First-principles data

PET-OMAD-S (machine-learned potential) gives GaB2N2P (P3m1) an elastic stiffness coefficient c44 of 109.5 GPa, a Voigt-Reuss-Hill Poisson ratio ν_VRH of 0.285, a longitudinal wave velocity of the polycrystalline aggregate of 8.898 km/s, an isotropic aggregate V_S of 4.876 km/s and a Θ_D (elastic) of 760.1 K. r²SCAN gives Hf3NbMn4 (Pmmm) (using the Ti3NbMn4 cell parameters) an average DOS within approximately ±0.2 eV of the Fermi level of 0.883 states/eV per atom. GGA-PBEsol predicts that beta-iron disilicide (pressurized to 4 GPa) (remark: doubtful: two programs disagree under PBEsol) has a conduction-band effective mass of 5.01 m₀. r2SCAN+rVV10 predicts that Ni2Se (Cmcm) (uniaxially strained by +1% along [001]) has a V/N of 15 Å3/atom.